Calculated properties

| crystal | symmetry | system | functional | remark | result |
|---|---|---|---|---|---|
| wurtzite AlN | P63mc | vacancy of N next to interstitial H, charge +2, C3v symmetry, atom: the defect's H, with 3 Al as neighbours | DFT (r2SCAN) | the H fills the vacancy | largest wavenumber from the one-atom partial Hessian (rest of the lattice frozen) 918 cm⁻¹; middle principal Einstein frequency of the atom with the rest of the lattice held fixed 915 cm⁻¹; single-atom vibrational frequency in the softest direction with all other atoms frozen 852 cm⁻¹ |
| gas-phase reaction MoOF4 + HOSiH2OSiH2OH → MoO(OSiH2OSiH2OH)F3 + HF | - | second reactant: a molecular model of a pair of neighbouring silanols; surface modeled: silica | ωB97X-D3(BJ) | the new group bends back onto the metal, which a surface may not allow | distance between the newly bonded Mo and O atoms in the first product 1.85 Å; MBO(Mo–O) for the new bond in the first product 0.96; charge on Mo in the first product from Hirshfeld population analysis 1.05 e |
| (101)-oriented alpha-cristobalite SiO2 with 4.9 Q3 Si-OH surface sites per nm² | - | band of the Si-O stretch of OH bonded to Hf and Si (mixed with the motion of the slab's own bonds; one mode per cell) at the reacting site after the step O-H* + HfBr4 → O-HfBr3* + HBr, simulation cell of 1.6 nm² | rev-vdW-DF2 | such values missed their lab check in r2SCAN+rVV10; the product may have lower forms; less sure, as it couples to atoms that were held | harmonic frequency 795 cm⁻¹ |
| gas-phase dissociative electron attachment e⁻ + Al(OMe) → Al⁻ + OCH3 | - | - | CCSD(T)//ωB97X-D3(BJ) | not checked against measurements | thermochemical reaction threshold ΔE(0 K) 4.66 eV |
| dissociative electron ionisation of an isolated B(SH)3 molecule into B(SH)2⁺, neutral SH and 2 outgoing electrons | - | - | B2GP-PLYP-D3(BJ)//ωB97X-D3(BJ) | not checked against measurements | thermochemical reaction threshold ΔE(0 K) 11.15 eV |
| bond scission of adsorbed HCOOH that gives CHOH* and O* on rhodium (211) | - | - | rev-vdW-DF2 | not checked against measurements | reaction energy with each species adsorbed separately -0.13 eV |
| a-InGaZnO4 cooled at a rate of 270 × 10¹² K/s | - | O atom (bonded to 1 In, 2 Ga and 1 Zn; 3.58 Å from the defect) at an O vacancy (charge 0; the missing O was bonded to 1 In, 2 Ga and 1 Zn; nearest metals Ga at 1.5 Å, Zn at 1.7 Å, Ga at 2.4 Å, In at 2.5 Å and In at 3.5 Å) | HSE06 on r2SCAN geometries | such values missed their lab check; a learned potential made the glass | C_Q(¹⁷O) -2.41 MHz |
| dissociation of SiCl2I2* into SiClI2* and Cl* on the Si-terminated TiSi(210) surface (lattice parameters b < c < a) | - | - | harmonic transition-state theory on optB88-vdW//rev-vdW-DF2 | the same calculation in rev-vdW-DF2 missed its lab check on barriers; it probably has a faster way to split; no saddle was found on the path | log10 k_b (s⁻¹ per site, unit coverages) at 300 °C 4.4; log10 of the reactive sticking coefficient at 300 °C 0.0 |
| the reaction NbF5* + Si* → NbF4* + SiF* on Si-terminated NbSi2(10-12) | - | - | r2SCAN+rVV10//rev-vdW-DF2 | this method puts whole depositions too far uphill | reaction energy with each species adsorbed separately -0.95 eV |
| sodium interstitial in amorphous GeO2 | - | E_F = (E_VBM + E_CBM)/2 | DFT (r2SCAN) | not checked against measurements; a learned potential made the glass | minimum-energy charge state q 1 e |
| GaFI + I channel of gas-phase GaFI2 dissociation | - | - | CCSD(T)//ωB97X-D3(BJ) | not checked against measurements | bond strength (BDE, 0 K) 2.83 eV |
| Si (silicon) | - | substitutional bromine impurity (BrSi) | G₀W₀@r2SCAN + r2SCAN relaxation energies | a charge may not be stable; not converged with the cell's size; not checked against measurements | trap level E_t − E_v (2+/+) 0.35 eV |
| gaseous Ge(vinyl)2 | - | name: divinylgermanium | ωB97M-V//ωB97X-D3(BJ) | - | ΔE_relax (cation, neutral geometry → cation geometry) -0.49 eV; E(anion//anion) − E(anion//neutral) -0.09 eV |
| monoclinic zirconia | P2_1/c, no. 14 | hydrogen–fluorine complex (H_i–F_O), charge-state-specific ground-state geometry | hybrid DFT (HSE06) | the pair may not be bound; not checked against measurements | min eig(P_ij), elastic dipole tensor, q = +2, E_F − E_VBM = 0 (positive for expansion) -3.8 eV; second-largest principal value of the elastic dipole tensor P_ij at q = +2 with the Fermi level at the valence band edge (positive sign for expansion) 4.4 eV; most positive principal value of the elastic dipole tensor for charge state +2, Fermi level pinned at the VBM (positive for an expansive defect) 8.9 eV |
| HfCl4 adsorbed on chlorinated α-Al2O3(0001), with 5.1 terminal Cl and 5.1 bridging OH per nm² | - | molecular adsorption, coverage 0.73 nm⁻² | r2SCAN+rVV10 | - | shortest adsorbate–surface Hf–Cl distance 2.59 Å; shortest adsorbate–surface Cl–Al distance 2.38 Å; largest-magnitude change in Hf-Cl bond length on adsorption (signed) 0.258 Å |
| In-Ga-Zn oxide (amorphous, 1:3:2 metal atomic ratio) | - | O atom (of a hydroxyl; neighbours Zn at 2.08 Å (which has 5 O), In at 2.27 Å (6 O), In at 2.32 Å (6 O); H at 0.971 Å; 0.97 Å from the defect) at interstitial H (charge +1; as a hydroxyl; nearest metals Zn at 2.4 Å, In at 2.5 Å, In at 2.8 Å, Ga at 2.9 Å and Zn at 2.9 Å), 1 eV line broadening, absolute energy scale set by the measured peak of ZnO | r2SCAN with half a core hole | not checked against measurements; a learned potential made the glass | σ_peak (O K-edge absorption, 1st of 3 peaks) 0.96 Mb; cross section at the 2nd of 3 maxima in the O K-edge NEXAFS 0.94 Mb; O K-edge NEXAFS cross section at the 3rd of 3 maxima 1.23 Mb |
| pristine (010) facet of Pnma NiSi (smallest lattice constant b) | - | C atom (bonded to 3 H and C; one of 3 alike) of intact adsorbed GaEt3, adsorbed at a surface density of 0.89 × 10¹⁴ per cm² | RPBE ΔSCF on r2SCAN+rVV10 geometries | not checked against measurements; the thin slab distorts; the surface is metastable, as it has a lower form; partly dissociated, with a bond stretched by over 18%; at best metastable, as a reacted form is lower | C 1s binding energy shift relative to C bonded to 3 H and C in gas-phase triethylgallium, after adding the work function of the adsorbate-free surface -1.57 eV |
| sphalerite (zinc sulfide) | - | vacancy–vacancy complex (VZn–VZn), charge-state-specific ground-state geometry | DFT (r2SCAN) | the pair may not be bound; not checked against measurements | trap level E_t − E_v (2-/3-) 1.39 eV; ∂(ε(-2/-3) − E_VBM)/∂P -25 meV/GPa; shift per unit pressure of the (-2/-3) trap depth measured from the conduction band edge, E_C − E_T 84 meV/GPa |
| m-hafnium oxide | - | molybdenum at an interstitial site (Mo_i), net magnetization 0 μB (q = 0), 1 μB (q = -1), metastable geometry for q = 0 | DFT (r2SCAN) | a lower electronic state was found; the host also self-traps holes; such energies were too low in their lab check | vertical optical emission energy, defect to valence band, charge -1 before capture 2.95 eV |
| isolated neutral As–Tl atom pair | - | lowest electronic state found, unrestricted calculation | scalar-relativistic r2SCAN | - | expectation value of the S² operator with the atoms 0.35 Å apart 2.01; expectation value of the S² operator with the atoms 0.4 Å apart 1.00; expectation value of the S² operator with the atoms 0.45 Å apart 2.02; expectation value of the S² operator with the atoms 0.5 Å apart 2.01; expectation value of the S² operator with the atoms 0.6 Å apart 2.01; expectation value of the S² operator with the atoms 0.7 Å apart 2.00 |
| formation of [In(NH2OH)2(H2O)4]³⁺ from [In(NH2OH)(H2O)5]³⁺ and NH2OH in water with loss of H2O | - | ligand, in any protonation state: hydroxylamine | r2SCAN-D4/SMD//B3LYP-D4 with 12 explicit outer waters | the same calculation in ωB97M-V/SMD missed its lab check; the method's mean absolute error on like measurements is 1.9 log units | log10 of the complex formation constant at 25 °C 1.2 |
| the reaction Ti(CH3NCH2)(N(CH3)2)3* → Ti(N(CH3)2)3* + CH3NCH2* on Si-terminated C49-TiSi2(021) (axes a < c < b) | - | - | harmonic transition-state theory on optB88-vdW//rev-vdW-DF2 | the same calculation in rev-vdW-DF2 missed its lab check on barriers; the saddle has no imaginary mode on a rigid slab; the barrier may be too low, as DFT didn't follow the whole path | decadic logarithm of the forward rate coefficient in s⁻¹ at 200 °C -0.5; decadic logarithm of the forward rate coefficient in s⁻¹ at 300 °C 1.8; decadic logarithm of the forward rate coefficient in s⁻¹ at 400 °C 3.4; log10 k_b (s⁻¹ per site, unit coverages) at 300 °C 0.3 |
| proton-transfer transition state of the gas-phase ligand exchange RhCl(CO)2 + CH3CH(CH3)OH → Rh(CH3CH(CH3)O)(CO)2 + HCl | - | singlet reaction channel | ωB97X-D3(BJ) | - | incipient H–Cl bond distance 1.51 Å; MBO(H···Cl) for the bond being formed 0.62 |
| molybdenum adatom on gold (100) | - | - | r2SCAN+rVV10 | the adatom is metastable, as it's lower once it enters or rearranges the surface; functionals disagree on its spin | shortest distance to an Au atom at the most stable adsorption site 2.71 Å; h_ad at the global-minimum site (zero at the clean surface's outermost atom) 1.64 Å; net atomic charge from Bader analysis at the most stable site 0.78 e; adatom spin moment magnitude (Hirshfeld) at the preferred adsorption site 3.77 μB |
| amorphous Ta2O5 with 4.7×10¹⁴ OH/cm² | - | reaction O-H* + MoOCl4 → O-MoOCl3* + HCl, supercell area of 1.27 nm² | optB88-vdW//r2SCAN+rVV10 | r2SCAN+rVV10 missed its lab check on barriers; a lower path may exist; a proton moves first, over the path's highest saddle; one patch of a glass that a learned potential made; the slab has a lower form | transition-state energy of a proton's move on adsorption (relative to the separated reactants) -1.24 eV |
| isolated neutral B–Br atom pair | - | pair energy minus the sum of the isolated-atom energies, lowest state found | scalar-relativistic r2SCAN | not checked against measurements | pair potential V(r) at r = 0.9 Å 57.88 eV; pair potential V(r) at r = 1 Å 35.24 eV; pair potential V(r) at r = 1.1 Å 20.18 eV; pair potential V(r) at r = 1.2 Å 10.39 eV; pair potential V(r) at r = 1.3 Å 4.164 eV; pair potential V(r) at r = 1.4 Å 0.280 eV |
| O/TiN(111) (1 ML in bulk-continuation N sites, 1/3 of the O present as OH) | - | O atom (bonded to Ti of the surface) of reacted N2O (split into N2 (with no bond to the surface) and O (on Ti)), adsorbed at a surface density of 1.08 × 10¹⁴ per cm² | r2SCAN+rVV10 | an idealized termination; other products may be lower | r(O_ads–Ti_surf) 1.63 Å; vertical distance above the highest heavy atom of the adsorbate-free surface 2.3 Å |
| a regular O atom near the interface of amorphous SiO2 on amorphous InGaZnO4 | - | 4.3 Å into the amorphous InGaZnO4 from interface 2, total charge +1, reaction: O-H → H on another O, sought towards the channel's middle | r2SCAN + transition-state theory with a kT/h prefactor | one path at one site in one model; the products have a lower arrangement; not checked against measurements | log10 of the backward rate constant in s⁻¹, including ZPE correction, at 125 °C 7.7; log10 of the backward rate constant in s⁻¹, including ZPE correction, at 400 °C 10.1 |
| porous OSG low-k dielectric (SiCOH) with Si:CH3 = 3:2 (represented by Si27C18O45H54) | - | reaction Si-O + H2O → Si-OH + H-O of one molecule with one Si-O bond, representative scissile bond of 1.62 Å, attacked Si center bearing 3 O and 1 C, departing O 2-fold coordinated by Si with a bond angle of 141° | r2SCAN on r2SCAN+rVV10 geometries | the same calculation in r2SCAN+rVV10 missed its lab check on reaction energies; the glass is a bond-switching model | energy change on reaction, starting from the free gas and the gas-free glass (negative when favoured) 0.31 eV |
| bond scission of adsorbed CCO that gives C2* and O* on molybdenum (321) | - | - | harmonic transition-state theory on RPBE//rev-vdW-DF2 | - | decadic logarithm of the forward rate coefficient in s⁻¹ at 200 °C 10.0; decadic logarithm of the forward rate coefficient in s⁻¹ at 300 °C 10.5; decadic logarithm of the forward rate coefficient in s⁻¹ at 400 °C 10.9; log10 k_b (s⁻¹ per site, unit coverages) at 300 °C -3.4 |
| O-vacancy defect near the interface of an amorphous Al2O3 film on amorphous InGaZnO4 | - | 2.5 Å from interface 2 in a-InGaZnO4, coordinated by 1 Ga, 2 In and 1 Zn | hybrid DFT (HSE06) | one site in one model; this method missed its lab check | isotropic 69Ga hyperfine splitting constant of the atom bearing the most spin density, in the +1 charge state 1752.5 MHz |
| zinc-blende GaAs | F-43m | interstitial Ni, neutral | HSE06 (partly with r2SCAN force constants) + T-matrix and Boltzmann transport | the same calculation in r2SCAN missed its lab check | phononic thermal conductivity at 300 K with 1 × 10¹⁷ defects per cubic centimeter 46.1 W/(m·K); κ_lat(300 K) at a defect concentration of 1×10¹⁸ cm⁻³ 45.6 W/(m·K); κ_L at 300 K with 1 × 10¹⁹ defects/cm³ 41.7 W/(m·K); lattice thermal conductivity at 300 K for a defect concentration of 1 × 10²⁰ cm⁻³ 27.5 W/(m·K); phonon thermal conductivity at 300 K and a defect density of 1 × 10²¹ cm⁻³ 12.6 W/(m·K) |